Task: estimate the r2SCAN+rVV10 result for RbKSe3 (Cmc21).
Answer: electron mass parallel to the a-axis 0.27 m_e, c-axis electron effective mass 0.54 m_e and me*[010] 5.7 m_e

Task: estimate the r2SCAN+rVV10 result for TlCeTeS (R3m).
Answer: me* (∥ ab) 12 m_e

Task: estimate the r2SCAN result for Li2 Mg1 S4 U1 (#10).
Answer: me* (2° from [100]) 1.9 m_e, me*[010] 2.5 m_e and electron effective mass at 2° from the normal to the ab plane 23 m_e

Task: estimate the r2SCAN result for Cs1 Mo2 O8 Pm1 (#164).
Answer: me* (∥ ab) 1.1 m_e and c-axis electron effective mass 5.1 m_e

Q: What does r2SCAN+U give for Li3 Mn1 O6 Ru1 (#5)?
A: The me*[010] is 6.3 m_e, the effective electron mass at 20° to the a* axis is 7.5 m_e and the me* (20° from [001]) is 14 m_e.

Task: estimate the r2SCAN result for ordered BaZr0.75Ti0.25O3 (#107).
Answer: me* (∥ ab) 0.67 m_e and c-axis electron effective mass 1.7 m_e

Task: estimate the r2SCAN+rVV10 result for F1 Hg1 N1 (#14).
Answer: c-axis electron effective mass 0.37 m_e, me*[010] 0.73 m_e and conduction-band effective mass along the bc-plane normal 38 m_e

Task: estimate the r2SCAN+rVV10 result for anti-K2NiF4-type Sr4P2O.
Answer: me* (∥ ab) 0.25 m_e and c-axis electron effective mass 0.88 m_e

Q: What does r2SCAN+rVV10 give for C5H5Ag2Cl2NS (P21/c)?
A: The electron mass parallel to the a-axis is 3.0 m_e, the effective mass of electrons along the ab-plane normal is 8.3 m_e and the me*[010] is 26 m_e.

Q: What does r2SCAN+U give for RbMnPO4 (P21)?
A: The me* at 19° from [10−1] is 0.52 m_e and the effective electron mass m*e (⊥ to that direction) is 0.50 m_e.

Task: estimate the r2SCAN result for O3 Sb1 Sr1 (#14).
Answer: me* (19° from [001]) 0.32 m_e, me*[010] 0.40 m_e and effective electron mass at 19° to the a* axis 0.51 m_e

Task: estimate the r2SCAN result for Na3Cd2TcO6 (C2/m).
Answer: me*[010] 2.7 m_e, electron mass parallel to the a-axis 3.4 m_e and effective mass of electrons along the ab-plane normal 42 m_e